{"formula": "an O vacancy near the interface of SiO2 on Si(001)", "case": "0.6 Å into the amorphous SiO2 from interface 2, at a site bonded to 2 Si", "xc": "DFT-HSE06", "remark": "one site in one model", "net spin magnetic moment in charge state +1 [μB]": 1, "shortest Si···Si separation across the vacancy, charge state +1 [Å]": 5.08, "largest atomic Hirshfeld spin population, on Si, charge state +1 [μB]": 0.64}
{"formula": "interstitial H near the interface of amorphous Al2O3 on amorphous InGaZnO4", "case": "1.7 Å into the amorphous InGaZnO4 from interface 1, bonded to 1 O at charge +1, bonded to 2 In at charge -1", "xc": "DFT-HSE06", "remark": "one site in one model", "net spin magnetic moment in charge state +1 [μB]": 0.00, "nearest-neighbor distance of the H atom, to O, charge state +1 [Å]": 0.963, "IAO charge of the H atom, charge state +1 [e]": 0.37}
{"formula": "complex of Re_W and a nearby H adatom in unsupported monolayer 2H-WSe₂", "xc": "DFT-HSE06", "remark": "the same atoms are lower as another defect; such sites, shapes and spins missed their lab check", "net magnetic moment from spin at q = -1 [μB]": 1, "nearest-neighbour Re–Se distance in charge state -1 [Å]": 2.45, "Bader charge of Re for the defect in charge state -1 [e]": 0.58, "nearest-neighbour H–Se distance in charge state -1 [Å]": 1.54, "h_H above the outer atomic plane (q = -1) [Å]": 1.14, "Bader charge of H for the defect in charge state -1 [e]": -0.16}
{"formula": "interstitial H near the interface of amorphous SiO2 on amorphous InGaZnO4", "case": "4.1 Å into the amorphous SiO2 from interface 2, bonded to 1 O at charge +1, bonded to 1 Si at charge -1", "xc": "DFT-HSE06", "remark": "one site in one model", "net spin magnetic moment in charge state 0 [μB]": 1, "IAO charge of the H atom, charge state 0 [e]": 0.01, "largest atomic Hirshfeld spin population, on H, charge state 0 [μB]": 0.85}
{"formula": "freestanding monolayer h-BN with Nb substituted at the B site", "xc": "DFT-HSE06", "remark": "such sites, shapes and spins missed their lab check", "net magnetic moment from spin at q = +2 [μB]": 0.0, "nearest-neighbour Nb–N distance in charge state +2 [Å]": 1.84, "Bader charge of Nb for the defect in charge state +2 [e]": 2.31, "net magnetic moment from spin at q = +1 [μB]": 1, "nearest-neighbour Nb–N distance in charge state +1 [Å]": 1.88, "Bader charge of Nb for the defect in charge state +1 [e]": 2.00}
{"formula": "interstitial-type H defect near the boundary of non-crystalline Al₂O₃ on non-crystalline InGa₃Zn₂O₈", "case": "amorphous Al₂O₃ layer, 4.1 Å away from interface 2, bonded to 1 oxygen when the charge is +1 and to 2 aluminum when it is -1", "xc": "DFT-HSE06", "remark": "one site in one model", "net spin magnetic moment in charge state +1 [μB]": 0.00, "nearest-neighbor distance of the H atom, to O, charge state +1 [Å]": 0.967, "IAO charge of the H atom, charge state +1 [e]": 0.43}
{"formula": "near-interface Si vacancy in Si₄O₅N₂/Si(001)", "case": "Δz = 1.8 Å into Si from interface 2, site with coordination 4 (all Si)", "xc": "DFT-HSE06", "remark": "one site in one model", "net spin magnetic moment in charge state -2 [μB]": 0.00, "shortest Si···Si separation across the vacancy, charge state -2 [Å]": 3.33}
{"formula": "interstitial O near the interface of amorphous HfO2 on amorphous InGaZn4O7", "case": "1.2 Å into the amorphous HfO2 from interface 1, bonded to 2 O at charge +2, bonded to 2 Hf + 1 Zn at charge -2", "xc": "DFT-HSE06", "remark": "one site in one model; the defect moves or rebonds away from this site", "net spin magnetic moment in charge state -1 [μB]": 1, "nearest-neighbor distance of the O atom, to Hf, charge state -1 [Å]": 1.984, "IAO charge of the O atom, charge state -1 [e]": -0.87, "largest atomic Hirshfeld spin population, on O, charge state -1 [μB]": 0.56}
{"formula": "O interstitial near the SiO₂/Si₃N₄ interface", "case": "2.9 Å inside a-Si₃N₄ from interface 1, Si coordination number 2 (q = +1) and 2 (q = -2)", "xc": "DFT-HSE06", "remark": "one site in one model", "net spin magnetic moment in charge state 0 [μB]": 0.00, "nearest-neighbor distance of the O atom, to Si, charge state 0 [Å]": 1.613, "IAO charge of the O atom, charge state 0 [e]": -0.90}
{"formula": "Si vacancy with added 3 H near the interface of HfO2/SiO2 on Si0.75Ge0.25(001) strained to Si", "case": "Si₀.₇₅Ge₀.₂₅ side, 3.1 Å from interface 1, i.e. the upper (001) face of Si₀.₇₅Ge₀.₂₅ meeting SiO₂", "xc": "DFT-HSE06", "remark": "one site in one model", "net spin magnetic moment in charge state +1 [μB]": 0.00}
{"formula": "near-interface oxygen vacancy in a-HfO₂/a-In₂O₃", "case": "a-HfO₂ side, 4.2 Å from interface 2, site with 3 Hf nearest neighbors", "xc": "DFT-HSE06", "remark": "one site in one model", "net spin magnetic moment in charge state +2 [μB]": 0.00, "shortest Hf···Hf separation across the vacancy, charge state +2 [Å]": 4.11}
{"formula": "B substituting for Se in free-standing monolayer 1T-PtSe₂", "xc": "DFT-HSE06", "remark": "such sites, shapes and spins missed their lab check", "net magnetic moment from spin at q = -1 [μB]": 0.0, "nearest-neighbour B–Pt distance in charge state -1 [Å]": 2.08, "Bader charge of B for the defect in charge state -1 [e]": 0.73}
{"formula": "near-interface oxygen vacancy in a-HfO₂/a-InGa₃Zn₂O₈", "case": "mixed Ga/Hf/Zn coordination (1/1/1), 0.7 Å inside a-InGa₃Zn₂O₈ from interface 1", "xc": "DFT-HSE06", "remark": "one site in one model", "net spin magnetic moment in charge state +1 [μB]": 1, "minimum Ga-Zn distance across the vacancy (q = +1) [Å]": 2.72, "largest atomic Hirshfeld spin population, on Ga, charge state +1 [μB]": 0.32}
{"formula": "O-deficient site (V_O) with 2 H added, close to the a-Al₂O₃/a-InGaZn₄O₇ interface", "case": "within non-crystalline Al₂O₃, 0.2 Å from interface no. 1", "xc": "DFT-HSE06", "remark": "one site in one model", "net spin magnetic moment in charge state 0 [μB]": 0.00}
{"formula": "near-interface Al_In plus H in an a-HfO₂/a-In₃GaZn₂O₈ stack", "case": "within non-crystalline In₃GaZn₂O₈, 1.5 Å from interface no. 1", "xc": "DFT-HSE06", "remark": "one site in one model; the passivant doesn't stay bonded at the defect", "net spin magnetic moment in charge state +3 [μB]": 0.00}
{"formula": "interstitial H near the interface of pseudomorphic Al0.25Ga0.75N on GaN(0001)", "case": "0.1 Å into the Al0.25Ga0.75N from interface 2, the N face, (000-1), of GaN against Al0.25Ga0.75N, bonded to 1 Ga + 1 N at charge +1, bonded to 1 Al + 2 Ga at charge -1", "xc": "DFT-HSE06", "remark": "one site in one model; its depth differs with its charge", "net spin magnetic moment in charge state +1 [μB]": 0.00, "nearest-neighbor distance of the H atom, to N, charge state +1 [Å]": 1.006, "IAO charge of the H atom, charge state +1 [e]": 0.24}
{"formula": "N_Si–H complex near the Si(001)/Al₂O₃ interface", "case": "interface 1 (Al₂O₃ on the upper Si(001) face), 3.5 Å into the Si", "xc": "DFT-HSE06", "remark": "one site in one model", "net spin magnetic moment in charge state +1 [μB]": 1, "largest atomic Hirshfeld spin population, on Si, charge state +1 [μB]": 0.53}
{"formula": "an O vacancy near the interface of SiO2 on the polar faces of 4H-SiC", "case": "0.7 Å into the amorphous SiO2 from interface 2, the C face, (000-1), of 4H-SiC against SiO2, at a site bonded to 1 C + 1 Si", "xc": "DFT-HSE06", "remark": "one site in one model", "net spin magnetic moment in charge state +1 [μB]": 1, "minimum C-Si distance across the vacancy (q = +1) [Å]": 3.46, "largest atomic Hirshfeld spin population, on C, charge state +1 [μB]": 0.59}
{"formula": "S vacancy near the a-SiO₂/monolayer-MoS₂ interface", "case": "1.5 Å deep in single-layer MoS₂ (interface 2), Mo-coordinated site, CN = 3", "xc": "HSE06+D3(BJ)", "remark": "one site in one model", "net spin magnetic moment in charge state 0 [μB]": 0.00, "shortest Mo···Mo separation across the vacancy, charge state 0 [Å]": 3.08}
{"formula": "interstitial H near the interfaces of the HfO₂/SiO₂/Si(110) structure", "case": "2.7 Å into the amorphous SiO2 from interface 4, the lower (110) face of Si against SiO2, bonded to 1 O at charge +1, bonded to 1 H at charge -1", "xc": "DFT-HSE06", "remark": "one site in one model; the defect moves or rebonds away from this site", "net spin magnetic moment in charge state -1 [μB]": 0.00, "nearest-neighbour distance of the H atom (H–H), q = -1 [Å]": 0.746, "IAO charge of the H atom, charge state -1 [e]": -0.01}
{"formula": "S site substituted by O₂ in free-standing 2D 1T-HfS₂", "xc": "DFT-HSE06", "remark": "such sites, shapes and spins missed their lab check", "net magnetic moment from spin at q = +2 [μB]": 0.0, "net magnetic moment from spin at q = +1 [μB]": 1, "net magnetic moment from spin at q = 0 [μB]": 0.0, "net magnetic moment from spin at q = -2 [μB]": 0.0}
{"formula": "near-interface oxygen vacancy in a-Al₂O₃/a-In₃GaZn₂O₈", "case": "a-Al₂O₃ side, 4.2 Å from interface 1, site with 3 Al nearest neighbors", "xc": "DFT-HSE06", "remark": "one site in one model", "net spin magnetic moment in charge state +1 [μB]": 1, "shortest Al···Al separation across the vacancy, charge state +1 [Å]": 2.94, "largest atomic Hirshfeld spin population, on Al, charge state +1 [μB]": 0.20}
{"formula": "interstitial H near the interface of amorphous Al2O3 on amorphous SiO2", "case": "5.1 Å into the amorphous SiO2 from interface 1, bonded to 1 O at charge +1, bonded to 1 Si at charge -1", "xc": "DFT-HSE06", "remark": "one site in one model; its depth differs with its charge", "net spin magnetic moment in charge state +1 [μB]": 0.00, "nearest-neighbor distance of the H atom, to O, charge state +1 [Å]": 0.961, "IAO charge of the H atom, charge state +1 [e]": 0.40}
{"formula": "Nb_Mo defect in freestanding single-layer 2H-MoS₂ at +2% biaxial strain", "xc": "DFT-HSE06", "remark": "such sites, shapes and spins missed their lab check", "net magnetic moment from spin at q = +1 [μB]": 0.0, "nearest-neighbour Nb–S distance in charge state +1 [Å]": 2.45, "Bader charge of Nb for the defect in charge state +1 [e]": 1.76, "net magnetic moment from spin at q = 0 [μB]": 1, "nearest-neighbour Nb–S distance in charge state 0 [Å]": 2.45, "Bader charge of Nb for the defect in charge state 0 [e]": 1.75}
{"formula": "adsorbed sulfur atom on freestanding single-layer WS₂ (2H phase) under a biaxial tensile strain of 4%", "xc": "DFT-HSE06", "remark": "such sites, shapes and spins missed their lab check", "net magnetic moment from spin at q = 0 [μB]": 0.0}
{"formula": "near-interface V_O, SiO₂ on Si-strained Si₀.₇₅Ge₀.₂₅(001)", "case": "0.2 Å into the Si₀.₇₅Ge₀.₂₅ from interface 2, site bonded to 2 Si", "xc": "DFT-HSE06", "remark": "one site in one model", "net spin magnetic moment in charge state 0 [μB]": 0.00, "shortest Si···Si separation across the vacancy, charge state 0 [Å]": 2.76}
{"formula": "interstitial-type H defect near the boundary of non-crystalline HfO₂ on non-crystalline Al₂O₃", "case": "amorphous HfO₂ layer, 2.3 Å away from interface 2, bonded to 1 oxygen when the charge is +1 and to 2 hafnium when it is -1", "xc": "DFT-HSE06", "remark": "one site in one model", "net spin magnetic moment in charge state +1 [μB]": 0.00, "nearest-neighbor distance of the H atom, to O, charge state +1 [Å]": 0.979, "IAO charge of the H atom, charge state +1 [e]": 0.38}
{"formula": "N at the Se site of monolayer GeSe in its puckered, phosphorene-type phase (free-standing)", "xc": "DFT-HSE06", "remark": "such sites, shapes and spins missed their lab check", "net magnetic moment from spin at q = -1 [μB]": 0.0, "nearest-neighbour N–Ge distance in charge state -1 [Å]": 1.89, "Bader charge of N for the defect in charge state -1 [e]": -1.63}
{"formula": "a Si vacancy near the interface of HfO2 on Si(001)", "case": "0.3 Å into the Si from interface 1, the upper (001) face of Si against HfO2, at a site bonded to 2 O + 2 Si", "xc": "DFT-HSE06", "remark": "one site in one model", "net spin magnetic moment in charge state 0 [μB]": 0.00, "minimum O-Si distance across the vacancy (q = 0) [Å]": 1.67}
{"formula": "N dangling bond (backed by three Ga) with added H near the interface of Al2SiO5 on GaN(0001)", "case": "interface 2 (Al₂SiO₅ on N-polar GaN(0001̄)), 1.2 Å into the GaN", "xc": "DFT-HSE06", "remark": "one site in one model", "net spin magnetic moment in charge state 0 [μB]": 0.00}
{"formula": "O vacancy with added 2 H near the interface of orthorhombic Hf0.5Zr0.5O2(100) on amorphous SiO2", "case": "0.7 Å from interface 1, on the orthorhombic Hf₀.₅Zr₀.₅O₂ side", "xc": "DFT-HSE06", "remark": "one site in one model", "net spin magnetic moment in charge state 0 [μB]": 0.00}
{"formula": "a vacancy of S in free-standing monolayer 1T-PtS2", "xc": "DFT-HSE06", "remark": "the spin is unsure; such sites, shapes and spins missed their lab check", "net magnetic moment from spin at q = -2 [μB]": 2}